DFT results

Compound & Symmetry & System & Theory & Remark & Surface energy σ [J m-2] \\
\hline
CrB-type tantalum monoboride & - & (150)-oriented surface & DFT-PBEsol & - & 3.91 \\
Au2Ca5Tl4 & Pbam & (111)-oriented surface & DFT (r2SCAN) & - & 0.77 \\
Ca7HgO8 & Fm-3m & (100)-oriented surface & DFT (r2SCAN) & - & 0.75 \\
IrO4Pd & P2/m & (10-1)-oriented surface & DFT (r2SCAN) & - & 0.97 \\
bismuth stannate (Bi2Sn2O7) & P4_12_12 & (112)-oriented surface & DFT (r2SCAN) & may be polar & 1.13 \\
Co8Cu3Si8Ti3V5 & Pmm2 & (011)-oriented surface, spin polarisation off & DFT (r2SCAN) & may be polar & 2.52 \\
Ti5N4 & I4/m & (001) surface & DFT (r2SCAN) & - & 1.57 \\
Ca2GaSi3 & Imm2 & (011)-oriented surface & DFT (r2SCAN) & - & 0.75 \\
N3NaTi2 & P-3m1 & (01-11)-oriented surface & DFT (r2SCAN) & - & 1.43 \\
Al4Fe3Ni & P4/mmm & (101)-oriented surface & DFT (r2SCAN) & - & 2.16 \\
Ca2HfO6Si & P2_1/c & (112)-oriented surface & DFT (r2SCAN) & - & 1.40 \\
CdHgTe2 & R3m & (10-14)-oriented surface & r²SCAN+rVV10 & - & 0.34 \\
BaTiW29Al4Ge2B32 & Cm & (001) surface, another cut & DFT (r2SCAN) & - & 0.87 \\
CdS4Tb2 & Pnma & (010)-oriented surface & DFT (r2SCAN) & - & 0.70 \\
Sr3MgGe5O14 & P321 & (21-31) surface & DFT (r2SCAN) & - & 1.13 \\
Lu2O7Pb2 & Fd-3m & (111)-oriented surface & DFT (r2SCAN) & may be polar & 0.95 \\